* gadolinium tantalate [P2/c], Ru_{Ta}, 1 in every 4 substituted: PBEsol+SOC (remark: doubtful) net spin magnetization integrated over the cell 30.78 μ_B, maximum local spin moment 6.762 μ_B, largest magnitude of the atomic orbital moment μL 0.048 μ_B